Calculated properties

Calculations on a nearest-neighbor Sc_Al–H_i pair in 2H-aluminum nitride (total spin moment of 0 μB in the +1 charge state and 1 μB in the 0 charge state, with a metastable structure in the +1 charge state) with HISS + one-dimensional multiphonon theory with HSE06 coupling (remark: one charge is never the lowest (negative U); one vibration describes it poorly; depends on where the coupling is taken; such values missed their lab check badly, and real capture can be far faster) yield a direct MPE hole capture cross section at 300 K (initial charge 0) of 3.4e-16 cm². Calculations on the La_Zr defect in HZO in Pc, #7 (total magnetic moment 2 μB for q = +1 and 1 μB for q = 0) with HISS + one-dimensional multiphonon theory with HSE06 coupling (remark: the same atoms are lower as another defect; the host also self-traps holes; near or past the s-wave limit, so it only shows fast capture; such values missed their lab check badly, and real capture can be far faster) yield a direct MPE hole capture cross section at 300 K (initial charge 0) of 1.8e-14 cm². With DD-r²SCAN + one-dimensional multiphonon theory with HSE06 coupling, we obtain for vanadium on the Si site complexed with an interstitial H atom in 4H-silicon carbide (at the k site of Si, total magnetic moment 1 μ_B for q = +1 and 2 μ_B for q = 0) (remark: from an extrapolated curve; such values missed their lab check badly, and real capture can be far faster) a direct MPE hole capture cross section at 300 K (initial charge 0) of 1.4e-20 cm². With HSE06 + one-dimensional multiphonon theory, we obtain for the Cr_Si defect in sinoite (disilicon dinitride oxide) (total magnetic moment 2 μB for q = 0 and 3 μB for q = -1) (remark: other routes probably dominate; such values missed their lab check badly, and real capture can be far faster) a direct MPE hole capture cross section at 300 K (initial charge -1) of 2.8e-22 cm², a direct MPE hole capture cross section at 150 K (initial charge -1) of 1.3e-22 cm², a direct MPE hole capture cross section at 450 K (initial charge -1) of 1.2e-21 cm², a hole capture coefficient C_p at 300 K by direct multiphonon capture, initial charge state -1 of 2.2e-15 cm³/s and an apparent activation energy E_σ for hole capture at charge -1, from the cross-section near 300 K of 0.07 eV. Calculations on P on N's site next to interstitial Ga in wurtzite GaN in P63mc (net spin 0 μB at charge +3 and 1 μB at charge +2, in a metastable form at charge +3) with HISS + one-dimensional multiphonon theory with HSE06 coupling (remark: one charge is never the lowest (negative U); the repulsion is overstated; depends on where the coupling is taken; such values missed their lab check badly, and real capture can be far faster) yield a direct MPE hole capture cross section at 300 K (initial charge +2) of 1.7e-24 cm². Calculations on Zr on Al's site in alpha-Al2O3 in R-3c (net spin 1 μB at charge 0 and 2 μB at charge -1) with r²SCAN + one-dimensional multiphonon theory with HSE06 coupling (remark: depends on where the coupling is taken; such values missed their lab check badly, and real capture can be far faster) yield an electron capture cross section by direct multiphonon emission at 300 K for the defect in charge state 0 of 1e-16 cm². With DD-r²SCAN + one-dimensional multiphonon theory with HSE06 coupling, we obtain for the Fe_Ti defect in anatase titanium dioxide in I4_1/amd, #141 (total magnetic moment 4 μB for q = +2 and 3 μB for q = +1) (remark: the same atoms are lower as another defect; the spin is unsure; the carrier changes its orbital on the way; the host also self-traps holes; from an extrapolated curve; such values missed their lab check badly, and real capture can be far faster) a direct MPE hole capture cross section at 300 K (initial charge +1) of 3.3e-15 cm². Calculations on a nearest-neighbor Ti_Si–V_N pair in beta-silicon nitride (on N bonded to 3 Si at 1.73 Å on average, magnetization 1 μB per cell at charge 0 and 0 μB per cell at charge -1) with r²SCAN + one-dimensional multiphonon theory with HSE06 coupling (remark: other routes probably dominate; depends on where the coupling is taken; such values missed their lab check badly, and real capture can be far faster) yield a direct MPE hole capture cross section at 300 K (initial charge -1) of 3.2e-19 cm². Calculations on N on O's site next to Sn on In's site in InGaZnO4 in P2/m (with its cations ordered, on the In site with 6 O neighbours at a mean 2.19 Å and the O site with 1 Ga + 3 In neighbours at a mean 2.15 Å, net spin 1 μB at charge +1 and 0 μB at charge 0) with HISS + one-dimensional multiphonon theory with HSE06 coupling (remark: the pair isn't bound at some charges; other routes probably dominate; such values missed their lab check badly, and real capture can be far faster) yield an electron capture cross section by direct multiphonon emission at 300 K for the defect in charge state +1 of 1.2e-20 cm². With HISS + one-dimensional multiphonon theory with HSE06 coupling, we obtain for Bi on Ga's site in zinc-blende GaAs in F-43m (net spin 1 μB at charge +1 and 0 μB at charge 0) (remark: other routes probably dominate; such values missed their lab check badly, and real capture can be far faster) an electron capture cross section by direct multiphonon emission at 300 K for the defect in charge state +1 of 1.5e-22 cm².